Compound; Case; Theory; Remark; Thermodynamic threshold (T = 0 K) [eV]
gas-phase dissociative ionization e⁻ + Ge2H4 → GeH2⁺ (as loosely held pieces) + GeH2 + 2 e⁻; parent molecule: digermene; ωB97M-V//ωB97X-D3(BJ); "not checked against measurements; unsure, as CCSD(T) disagrees"; 10.27